Calculated properties

According to rev-vdW-DF2, Hf(N(CH3)2)Cp(NH) adsorbed on Hf/N-terminated HfN(100) has a d(Hf_ads–N_surf), shortest of 2.21 angstrom, a shortest bond from adsorbate Hf to surface Hf of 3.11 angstrom, a d(N_ads–Hf_surf), shortest of 2.09 angstrom, a max. Hf-N bond length (adsorbate) of 2.25 angstrom, a max. C-N bond length (adsorbate) of 1.48 angstrom and a max. Hf-C bond length (adsorbate) of 2.54 angstrom.